Computed values

[a mean-field microkinetic model on rev-vdW-DF2 (worse than guessing on published processes)] thermal ALD of Ru on Ru(0001) from Ru(dmbd)(CO)3, then O3, then H2, doses: 10 Pa for 2 s then 100 Pa for 10 s then 100 Pa for 10 s, with 5 s purges, dmbd: 2,3-dimethylbutadiene (remark: this model missed its lab check; the model has no sink for the precursor's carbon, so any that stays limits growth; self-limited growth): net Ru GPC at 200 °C = 2.9 atoms/nm², net Ru GPC at 300 °C = 2.9 atoms/nm², net Ru GPC at 400 °C = 2.9 atoms/nm²